B11 ZrAg (P4/nmm) by GGA-PBEsol -> density of electronic states g(E) within roughly 0.2 eV on either side of the Fermi level 0.560 states/eV per atom, Fermi-surface average of v<sub>F</sub> 4.784 10⁵ m/s
(100)-oriented monoclinic Fe<sub>2</sub>Ni surface (C2/m, No. 12), slab thickness = 12.3 Å by r²SCAN -> workfunction 4.9 eV
trigonal Sn<sub>2</sub>GeSi (P3m1, No. 156), neutral Sn-on-Ge antisite (Sn<sub>Ge</sub>) (next to 1 Si and 3 Sn), 32-atom simulation cell by GGA-PBEsol -> density of electronic states g(E) within roughly 0.4 eV on either side of the Fermi level 0.160 states/eV per atom
tetragonal MoGeSi (I4mm, No. 107) by AM05 -> density of electronic states g(E) within roughly 0.4 eV on either side of the Fermi level 0.175 states/eV per atom
2H-copper(I) aluminate by WC (remark: doubtful: it includes the strain energy of another functional's geometry) -> ΔE<sub>f</sub> -2.1 eV per atom
rhombohedral SrAg<sub>4</sub>Sb<sub>2</sub> (R-3m, No. 166) by GGA-PBEsol -> density of electronic states g(E) within roughly 0.4 eV on either side of the Fermi level 0.181 states/eV per atom
trigonal Rb<sub>2</sub>ZnNiCl<sub>6</sub> (P-3m1, No. 164) by MACE-MPA-0+D3(BJ) (machine-learned potential) -> bulk modulus K 20 GPa
W<sub>2</sub>MoS<sub>5</sub>Se, neutral W vacancy (V<sub>W</sub>) (next to 5 S and 1 Se) in a sheet, 27-atom simulation cell by revPBE (remark: doubtful) -> conduction band minimum below the vacuum level 5.3 eV
cubic Mg<sub>3</sub>ZnO<sub>4</sub> (P-43m, No. 215) by GGA-PBE -> volumetric mass density 3.429 g/cm3, mean nearest-neighbour (NN) spacing 1.993 angstrom, a-axis lattice constant 4.610 angstrom, average nearest-neighbor distance around Zn (CN = 4) 2.015 angstrom, average nearest-neighbor distance around Mg (CN = 4) 1.990 angstrom
nickel monoxide (NiO), (001)-oriented film, ca. 8 Å thick, outermost nickel exchanged for zinc by GGA-PBEsol -> density of electronic states g(E) within roughly 0.2 eV on either side of the Fermi level 0.182 states/eV per atom, spin polarisation in the vicinity of the Fermi level -8.50 %, highest spin magnetic moment among all atomic sites 1.463 μB
Hg<sub>6</sub>ZnMgSeSTe<sub>6</sub> (R3m, no. 160) by MACE-MPA-0 (machine-learned potential) -> Debye characteristic temperature from elastic data 152.5 K
MgSn3O4 (I4mm), sheet, 1 layer by PBEsol+D3 (remark: doubtful) -> ionization energy 4.3 eV